First-principles data

wurtzite GaN in P63mc, Mn on Ga's site, charge -1, spin 5/2, about C3v symmetry, nucleus: Ga with 4 N at 1.90 to 1.96 Å, 3.19 Å from the atom with the most spin, mean of 6 alike; HSE06 (remark: the isotropic part lacks core polarization); gallium-69 hyperfine parameter along the principal axis of weakest coupling: 7.44 MHz; middle principal value of A(⁶⁹Ga) by magnitude: 8.28 MHz; largest-magnitude principal value of the ⁶⁹Ga hyperfine tensor: 9.53 MHz
monoclinic Ga<sub>2</sub>O<sub>3</sub>, substitutional N on the O site adjacent to substitutional N on the O site (N<sub>O</sub>–N<sub>O</sub>), charge +1, spin 1/2, on the O site with 3 Ga at a mean 1.87 Å and the O site with 3 Ga at a mean 1.87 Å, about C2h symmetry, nucleus: Ga with 3 O at 1.82 to 1.87 Å and 1 N at 1.97 Å, 1.97 Å from the atom with the most spin, mean of 4 alike; HSE06 (remark: this charge is never the stable one; the isotropic part lacks core polarization); gallium-69 hyperfine parameter along the principal axis of weakest coupling: 2.84 MHz; middle principal value of A(⁶⁹Ga) by magnitude: -14.4 MHz; largest-magnitude principal value of the ⁶⁹Ga hyperfine tensor: -15.8 MHz
InGaZnO<sub>4</sub> in P2/m, substitutional vanadium on the Ga site, Ga and Zn ordered in rows, charge +1, spin 1/2, about Cs symmetry, nucleus: Ga with 4 O at 1.85 to 1.87 Å, 3.23 Å from the atom with the most spin; HSE06 (remark: the isotropic part lacks core polarization); gallium-69 hyperfine parameter along the principal axis of weakest coupling: 1.24 MHz; middle principal value of A(⁶⁹Ga) by magnitude: 1.35 MHz; largest-magnitude principal value of the ⁶⁹Ga hyperfine tensor: 2.73 MHz